Computed values

* (0001) surface of GaN with an F : top-Ga ratio of 3 : 4, loaded with 1.0 HF/nm², removal of one surface atom as GaF3(g), 1.05 nm² cell: RPBE//r2SCAN+rVV10 (remark: not checked against measurements; an upper bound; the polar slab has an unscreened field) removal energy at the easiest site found, with any ligands taken from the surface 4.03 eV
* α-alumina [R3̄c], pair made of the O self-interstitial and a Hf atom occupying an Al lattice site, charge 0, spin 1/2, about C1 symmetry, nucleus: Hf with 7 O at 2.00 to 2.21 Å, part of the defect, 3.8 Å from the atom with the most spin: r2SCAN on HSE06 geometries (remark: this charge is never the stable one; the isotropic part lacks core polarization) isotropic hyperfine coupling constant of ¹⁷⁷Hf 20.9 MHz, ¹⁷⁷Hf dipolar HFC A_dip (A∥ = A_iso + 2A_dip) 3.82 MHz
* In-Ga-Zn oxide (amorphous, 3:1:2 metal atomic ratio), In atom (bonded to 5 O; 3.76 Å from the defect) at interstitial H (charge +1; as a hydroxyl; nearest metals In at 2.4 Å, In at 2.4 Å, Ga at 2.4 Å, Zn at 2.6 Å and Zn at 3.2 Å): r2SCAN (remark: such values missed their lab check, which had only other elements; a learned potential made the glass) QCC C_Q for In-115 112 MHz, quadrupolar asymmetry parameter ηQ 0.31
* zircon-type ZrSiO₄, N atom occupying an O lattice site, charge +3, spin 1, about C1 symmetry, nucleus: Si with 4 O at 1.58 to 1.77 Å, 2.41 Å from the atom with the most spin: DD-PBE0 on HSE06 geometries (remark: this charge is never the stable one; a lower, rearranged state exists; the isotropic part lacks core polarization) ²⁹Si isotropic hyperfine coupling constant -21.3 MHz, A_dip(²⁹Si) (A∥ = A_iso + 2A_dip) -2.37 MHz
* pristine ruthenium (0001) substrate, C atom (in C7H9; bonded to 2 H and 2 C) of the adsorbed product of the step Ru(EtCp)2 → Ru(EtCp)* + EtCp*, coverage 0.99 per nm²: r2SCAN ΔSCF on r2SCAN+rVV10 geometries (remark: not checked against measurements; the product may have lower forms) core-level C 1s binding-energy shift (relative to C bonded to 2 H and 2 C in gaseous Ru(EtCp)2, after adding the adsorbate-free surface's work function) -0.25 eV, initial-state part of the C 1s shift (relative to C bonded to 2 H and 2 C in gaseous Ru(EtCp)2, after adding the adsorbate-free surface's work function) 2.30 eV, final-state (screening) part of the C 1s shift (relative to C bonded to 2 H and 2 C in gaseous Ru(EtCp)2, after adding the adsorbate-free surface's work function) -2.55 eV
* indium zinc oxide (amorphous, 1 In per 3 Zn), Zn atom (bonded to 4 O; 3.56 Å from the defect) at an O vacancy holding one H (charge +1; as H on metal; the missing O was bonded to 2 In and 2 Zn; nearest metals Zn at 1.9 Å, Zn at 2.2 Å, In at 2.4 Å, In at 2.4 Å and Zn at 3.1 Å): r2SCAN (remark: not checked against measurements; a learned potential made the glass; without the cell's charged background, about 0.2 eV higher per unit of positive charge; with the core hole its sign may differ) Zn 1s XPS binding energy shift (initial-state approximation) referenced to the mean of all Zn sites in the defect-free film -0.01 eV, initial-state chemical shift of the Zn 1s XPS binding energy from the same atom's defect-free value 0.06 eV
* beta-Si3N4 [P63/m], Hf on Si's site next to Si on N's site, in its lowest form at each charge: r2SCAN (remark: not checked against measurements) V_rel (q = 0) 14.4 Å³
* O vacancy close to the o-HfO₂(100)/a-SiO₂ heterointerface, 5.0 Å into the amorphous SiO2 from interface 1, total charge 0, reaction: Si-Si + H2O → Si-OH + H-Si: RPBE (remark: one path at one site in one model; may include a change elsewhere in the stack; the start differs between HSE06 and r2SCAN; not checked against measurements) activation barrier in the forward direction 1.27 eV
* Rh [Fm-3m], free-standing 1.14 nm thick (100) film, 6 atomic layers, with 6.9 Cl atoms/nm² adsorbed in an ordered layer on the top face, 300 K, current along [001]: r2SCAN (remark: not checked against measurements; magnetic here, unlike the bulk, perhaps spuriously; functionals differ widely on its moments) ballistic conductance divided by width (Gb/W) 21.0 G₀/nm, Sharvin conductance per unit area 1.42 ×10¹⁵ S/m², ballistic conductance per unit area normalised by its bulk value 0.599, (σ/τ)/(σ/τ)_bulk at equal constant τ 0.372, percentage of ballistic conductance carried by majority-spin electrons 52 %, G_bal/G_bal,clean along the same crystal direction 0.756
* amorphous Si2N2O, reaction Si-N + H2S → Si-SH + H-N of one molecule with one Si-N bond, at one 1.72 Å bond picked for a low transition state, with the attacked Si bonded to 1 O and 3 N, and the leaving N to 3 Si at angles of 87° and 122° to the bond: r2SCAN+rVV10 (remark: a learned potential made the glass) zero-point energy correction to the pre-reaction complex energy (relative to the free gas and the empty glass) 0.12 eV
* indium gallium oxide (amorphous, 1 In per 5 Ga), O atom (bonded to 2 In and 1 Ga; 2.52 Å from the defect) at interstitial H (charge +1; as a hydroxyl; nearest metals Ga at 2.4 Å, In at 2.6 Å, Ga at 2.7 Å, Ga at 2.9 Å and Ga at 3.0 Å): r2SCAN (remark: such values missed their lab check; a learned potential made the glass) C_Q(¹⁷O) 4.69 MHz, quadrupolar asymmetry parameter ηQ 0.64
* InP (F-43m) with a substitutional mercury concentration of 1.2×10²¹ cm⁻³ (6.25% of the indium sublattice), periodic array of neutral dopants, at the undoped r2SCAN+rVV10 lattice, no spin-orbit coupling: LAK on r2SCAN geometries (remark: not checked against measurements) number of delocalised holes introduced per dopant 1
* α-quartz SiO2(10-10) with 7.6 vicinal silanols per nm², band of the rock of CH3 bonded to Si (mixed with the antisymmetric Si-C stretch of CH3 bonded to Si; motion of the slab's own bonds; the 3rd highest in wavenumber of 3 such; 2 modes per cell) at the reacting site after the step O-H* + SiMe3(NMe2) → O-SiMe3* + HNMe2, 1.3 nm² cell: r2SCAN+rVV10 (remark: such values missed their lab check in r2SCAN+rVV10; the product may have lower forms; less sure, as it couples to atoms that were held) ω_harm (intensity-weighted mean) 686 1/cm, harmonic wavenumber ν̃ of the deuterated analogue (D instead of H) 535 1/cm
* free-standing (111) slab of monoclinic (P21/c) HfO₂ with 6 cation layers, bare, doped with 2 Al for Hf and 1 O vacancy per 49 Å² cell, dopants in the outermost cation layer: LDA on r2SCAN+rVV10 geometries (remark: the same calculation in r2SCAN+rVV10 missed its lab check) ΔE_seg vs. mid-slab site (< 0 if segregation is favored) -0.854 eV per Al
* wurtzite aluminum nitride, pair made of a Zr atom occupying an Al lattice site and a Si atom occupying an Al lattice site, charge 0, spin 1, about C1 symmetry, nucleus: Si with 4 N at 1.71 to 1.79 Å, part of the defect, 3.2 Å from the atom with the most spin: r2SCAN on HSE06 geometries (remark: the isotropic part lacks core polarization) ²⁹Si isotropic hyperfine coupling constant -26.5 MHz, A_dip(²⁹Si) (A∥ = A_iso + 2A_dip) 0.88 MHz
* the reaction Ir(cyclo[CCH2CH2CHCHCH2CH2CH])(MeCp)* → Ir(MeCp)* + cyclo[CCH2CH2CHCHCH2CH2CH]* on Ir(111) precovered with 5.0 O per nm², 1.61 nm² cell: harmonic transition-state theory on RPBE//rev-vdW-DF2 (remark: an adsorbate's ring lies on the surface, and has nearly left its metal; only an estimate, as no saddle converged) log10 of the forward rate coefficient in s⁻¹ at 200 °C -8.5, log10 of the forward rate coefficient in s⁻¹ at 300 °C -4.7, log10 of the forward rate coefficient in s⁻¹ at 400 °C -2.0